First-principles data

Task: estimate the r2SCAN+U result for Ca2CrF6 in P21/c, monoclinic.
Answer: G 13.9 GPa, Young's modulus 37.2 GPa, Poisson's ratio (μ) 0.34, density 2.79 g/cm³, incompressibility K 37.1 GPa and universal elastic anisotropy (A_U) 3.0

Q: What does r2SCAN+rVV10 give for LaPdBr in P-3m1, trigonal?
A: The E(VB) − E(VB−1) is 1.15 eV.

Task: estimate the HSE06 hybrid DFT result for ZnCrP2O7 in P-1.
Answer: calculated direct gap E_g^dir 4.28 eV

Q: What does r2SCAN meta-GGA give for FePd6Au2 in C2/m, monoclinic?
A: The mean atomic volume is 15.2 A^3/atom.

Q: What does r2SCAN+U give for K2Cr(CO3)(PO4) in P21/m, monoclinic?
A: The ΔE_hull is 22 meV atom⁻¹ and the density is 2.72 g/cm³.

Q: What does r2SCAN meta-GGA give for CaLaIn2 in I4/mmm?
A: The free-carrier plasma energy without interband screening is 2.55 eV, the minimum unscreened ħω_p over polarizations is 2.42 eV, the energy of the lowest plasmon mode is 11.65 eV, the −ε′/ε″ (633 nm) is 0.21, the solar-weighted absorptance of an optically thick sample is 43 % and the VLT (10 nm film) is 29 %.

Q: What does r2SCAN meta-GGA give for cherepanovite (RhAs)?
A: The free-carrier plasma energy without interband screening is 3.18 eV, the minimum unscreened ħω_p over polarizations is 2.53 eV, the energy of the lowest plasmon mode is 21.59 eV, the solar-weighted absorptance of an optically thick sample is 48 %, the VLT (10 nm film) is 21 % and the spectral width of the hyperbolic regime is 0.00 eV.

Q: What does r2SCAN with spin–orbit coupling give for LiMoO2(PO4) in Pbcn, orthorhombic?
A: The r2SCAN+SOC band gap is 2.83 eV.

Q: What does HSE06 hybrid DFT give for LiYI4 in P2/m, monoclinic?
A: The calculated direct gap E_g^dir is 3.01 eV, the calculated SOC-corrected band gap is 2.68 eV and the calculated smallest same-k valence-to-conduction gap with SOC is 2.68 eV.

Task: estimate the r2SCAN meta-GGA result for PdCuAuIn in F-43m, cubic.
Answer: mean atomic volume 16.1 A^3/atom

Task: estimate the r2SCAN+rVV10 result for ordered BaTe0.5Se0.375S0.125 in R-3m, rhombohedral.
Answer: Pugh ratio (K/G) 1.74, P-wave velocity V_P 3.60 km/s, transverse acoustic velocity 2.06 km/s, mean sound velocity v_m 2.29 km/s, Θ_D 201 K and theoretical minimum κ_L 0.37 W/(m K)

Q: What does r2SCAN meta-GGA give for Sc2ZrRh3Si3 in Amm2, orthorhombic?
A: The Si 3p PDOS per atom integrated over occupied states is 3.0 and the Si 3p-band center vs. E_F (occupied states) is -3.37 eV.